[HSE06-D3(BJ)//r2SCAN+rVV10 with a ωB97M-V cluster correction] β-Si3N4(0001) with 6.0 NH2 and 6.0 NH per nm², reaction N-H* + AlHMe2 → N-AlMe2* + H2 (first ligand exchange), 1.50 nm² cell (remark: not checked against measurements): reactant E_ad (negative for exothermic adsorption) = -1.63 eV, ΔE from infinitely separated reactants to infinitely separated products = -1.13 eV, ΔE (separated reactants → adsorbed products, before desorption) = -1.22 eV, E_des of the gas-phase product = 0.09 eV
[HSE06-D3(BJ)//r2SCAN+rVV10] OH-terminated α-cristobalite SiO₂(101) with 4.9 OH nm⁻² as single silanols, reaction O-ZrI3* + H2O → O-ZrI2(OH)* + HI (co-reactant's ligand exchange; following O-H* + ZrI4 → O-ZrI3* + HI; the grafted Zr is bonded to one O and one OH of the surface), cell area 1.63 nm² (remark: not checked against measurements; includes a rearrangement of the surface): reactant E_ad (negative for exothermic adsorption) = -1.08 eV